At the r2SCAN molecular dynamics level, the O knock-on in silicon(IV) oxide (α-quartz type, 2-fold Si coordination, 180 atoms per supercell, 0 K, a single 35.7 eV knock-on event about 3° off [10-10], at 28° to the vector to a bonded atom, aimed 0.8 Å wide of the Si atom 1.4 Å downrange) shows a number of surviving O vacancies of 0.00, a number of surviving Si vacancies of 0.00, a number of displaced atoms remaining (interstitial, off-site or antisite) of 5, a N_repl (same-species replacements) of 1 and a distance between the initial and final positions of the primary knock-on atom (PKA) of 2.6 angstrom.